First-principles data

Q: What does PET-OMat-S (machine-learned potential) give for Ta₄Co₇Ni in C2/m, #12?
A: The formation energy is -0.23 eV per atom.